TaZnGa$_2$ (space group P4/mmm) | MACE-MPA-0 (machine-learned potential) | Voigt–Reuss–Hill shear modulus: 55.23 GPa | E$_{Hill}$: 147.3 GPa | elastic stiffness constant C$_{11}$: 206.5 GPa | elastic stiffness constant C$_{12}$: 110.9 GPa | elastic stiffness constant C$_{13}$: 120.9 GPa | elastic stiffness constant C$_{33}$: 208.2 GPa
Mg$_2$NCl (space group R-3m) | DFT-PBEsol | atomic volume: 13.8 Å³ per atom
Ga3AlPAs3 (space group P3m1), +1% biaxial strain in the (10-10) plane | GFN1-xTB (tight binding) | E$_{strain}$: 1.603 meV/atom | ⟨σ$_∥$⟩ (tension positive): 1.124 GPa
Rb$_2$PdS$_2$ (space group Cmc2$_1$) | DFT-PBEsol | formation energy from the elements: -0.90 eV/atom